First-principles data

Zn3Al2O6 in R3m was studied in r2SCAN meta-GGA, where its mean electron effective mass equals 0.33 m_e.

Ca4Nb2O9 in P6_3/m was studied in DFT (PBEsol), where its volume equals 13.7 Å³/atom.